RbAuBr3 (C2/m), (010) surface, 7.5 Å film
functional: PBEsol+D3
electron affinity: 5.3 eV

ZrPtSi2 (Pmn21)
functional: SevenNet-l3i5 (machine-learned potential)
remark: doubtful: it relaxed to a cell whose proportions differ from the given one's by over 8%
ΔH<sub>f</sub>: -0.7 eV atom⁻¹

GaAl<sub>2</sub>As<sub>3</sub>(010) slab (Imm2, #44), thickness t = 18.1 Å
functional: DFT (r2SCAN)
computed E<sub>gap</sub>: 1.3 eV

NiIr (P4/mmm, #123)
functional: DFT (r2SCAN)
mean density of states in a window of roughly ±0.4 eV centred on E<sub>F</sub>: 1.203 states/eV per atom

MoSTe (Cm, #8), ultrathin sheet, 3-layer stack
functional: HSE06@PBE
remark: doubtful
electron affinity: 4.5 eV

SnPt2S3Se3, sheet
functional: DFT (PBEsol)
remark: doubtful
VBM depth below vacuum: 5.5 eV

cadmium metasilicate(100) slab (C2/m, #12), thickness t = 13.5 Å
functional: DFT (PBE)
surface energy per unit area: 0.1 J/m^2

arsenic triselenide (C2/m, #12), ultrathin sheet, number of layers: 1
functional: SevenNet-l3i5+D3(BJ) (machine-learned potential)
cleaving energy: 0.4 J/m^2